{"compound": "CrMn2GaN", "space_group": "P4/mmm", "system": "(001)-plane biaxial strain: -3%", "method": "PBE", "magnetic moment [μB per atom]": 0.44}
{"compound": "Mn2FeNi9", "space_group": "Cmmm", "system": "-1% biaxial strain in the (001) plane", "method": "PBEsol", "magnetic moment [μB per atom]": 1.21}
{"compound": "Ba2Cr2SiO7", "space_group": "P21", "method": "PBE+U", "magnetic moment [μB per atom]": 0.50}
{"compound": "CrFe2B3", "space_group": "Amm2", "method": "SCAN", "magnetic moment [μB per atom]": 0.78}
{"compound": "H12CuSnN2O6", "space_group": "P-1", "system": "+3% biaxial (100) strain at constant perpendicular cell length", "method": "HSE06", "magnetic moment [μB per atom]": 0.05}
{"compound": "SrCaRu2O6", "space_group": "I-42m", "system": "uniaxial strain ∥ [100]: +3%", "method": "LDA", "magnetic moment [μB per atom]": 0.25}
{"compound": "Sr4V2TlO9", "space_group": "Fmm2", "method": "PBE+U", "magnetic moment [μB per atom]": 0.12}
{"compound": "NiCO3", "space_group": "R-3c", "method": "LDA", "remark": "not the ground state", "magnetic moment [μB per atom]": 0.40}
{"compound": "V3S4Se2", "space_group": "P-3m1", "system": "on the lattice of Sn3S4Se2", "method": "LDA", "magnetic moment [μB per atom]": 0.37}
{"compound": "Co3Ni4Cu", "space_group": "P4mm", "system": "+1% uniaxial strain along [100]", "method": "PBE", "magnetic moment [μB per atom]": 0.92}
{"compound": "Rb4NaFeO4", "space_group": "Pmmn", "method": "PBE+U", "magnetic moment [μB per atom]": 0.50}
{"compound": "CoInNi", "space_group": "P3m1", "system": "fixed CoAgNi cell", "method": "vdW-DF-cx", "magnetic moment [μB per atom]": 0.00}